DFT results

the strontium titanium ruthenium oxide Sr2TiRuO6 (I4/m) (-1% isotropic strain within the (110) plane) was studied in DFT-PBE, where its c equals 7.809 Å, its density equals 5.779 g/cc, its mean NN distance equals 2.102 Å, its distance from oxygen to the closest atom in its first coordination shell equals 1.939 Å, its first-shell O bond distance (max.) equals 1.992 Å and its lattice strain perpendicular to the (110) planes equals 0.677 %.
Within DFT-PBEsol, phoenicochroite (CrO5Pb2) is found to have a lowest zone-centre optic mode frequency (negative when imaginary) of 31.86 1/cm, a relative permittivity εr (electronic contribution, averaged over directions) of 5.462 and an isotropically averaged refractive index n(λ → ∞) of 2.337. Measurements on it find a refractive index of 2.34 (phoenicochroite, single crystal, at 589 nm, least principal value).
Within DFT-PBE, a 2D sheet of BiSbSe4Sn (remark: doubtful) is found to have a valence band maximum below the vacuum level of 5.52 eV.
Within DFT-PBEsol, the tungsten molybdenum oxide W2MoO9 (Cmmm) (-2% isotropic strain within the (001) plane) (remark: doubtful: the gap is so narrow that the bands may be inverted) is found to have an electron band mass of 0.22 m₀.